Formula	Symmetry	experiment	Theory	Result
Rb2AgPdCl5	P4/mmm	-	HSE06 hybrid DFT	atomic volume 30 Å^3/atom
NaNbBr2Cl6	P-1	-	r2SCAN+rVV10	net spin moment 0.0 μB per atom
antiperovskite Fe3RhN	Pm-3m	-	r2SCAN meta-GGA	degree of spin polarization of the current -10 %; minimum plasma frequency over all directions 3.35 eV; maximum plasma frequency over all directions 3.35 eV; resistivity × mean free path (ρλ) 14.2 10⁻¹⁶ Ω m²; minimum ρλ over the transport axes 14.2 10⁻¹⁶ Ω m²; (ρλ)_max (worst axis) 14.2 10⁻¹⁶ Ω m²
MgIrGa2	P42/mnm	-	DFT (PBE)	transport spin polarization (negative if minority spins dominate) 0.0 %
beryllium nickel fluoride (BeNiF6)	R-3	-	r2SCAN+U	shear modulus G 62 GPa; tensile modulus 147 GPa
TlPbSCl	P-1	-	HSE06 hybrid DFT	calculated electronic band gap 1.9 eV
Cd2SiS4	I-4	-	HSE06 hybrid DFT	calculated electronic band gap 3.1 eV
Sm2OSeF2	P6_3/m	-	r2SCAN meta-GGA	volumetric mass density 7.04 g/cc; energy above the lowest-energy combination of other phases -13 meV per atom
Si(PO4)(OH)	C2/c	-	r2SCAN+rVV10	net spin moment 0.0 μB per atom
Ge(NH2)2	Cmc2_1	-	the Bethe-Salpeter equation (on r2SCAN's bands)	E(first bright exciton) − E(S1) 0.000 meV; splitting between the lowest singlet and the first non-dark singlet 0.000 meV
titanium molybdenum sulfide (Ti2Mo3S10)	P3m1	-	r2SCAN, for the best-conducting or the mean polarisation	photon energy at which the interband ε2 reaches 1 for the best-conducting or the mean polarization 0.80 eV
cesium monoantimonide	I4_1/a	CsSb (P212121): density = 4.58 g/cm³ (X-ray)	r2SCAN+rVV10	volumetric mass density 4.69 g/cc; energy above the lowest-energy combination of other phases 13 meV per atom; cohesive energy Ec 2.40 eV/atom
Ba-Cd compound BaCd2	Imma	-	linear response in r2SCAN	λep (r2SCAN) 0.53
rubidium silver bismuth bromide (Rb2AgBiBr6)	I4/m	-	r2SCAN+rVV10	volumetric mass density 4.74 g/cc; energy above the lowest-energy combination of other phases 3 meV per atom; cohesive energy Ec 2.88 eV/atom
chalcopyrite copper gallium diselenide	I-42d	band gap = 1.68 eV (chalcopyrite)	DD-r2SCANH with spin-orbit coupling	calculated electronic band gap 1.2 eV
TiFeSn	F-43m	-	r2SCAN meta-GGA	volumetric mass density 6.57 g/cc; energy above the lowest-energy combination of other phases 138 meV per atom; cohesive energy Ec 4.31 eV/atom; total density of states (TDOS) at EF 0.47 per eV per atom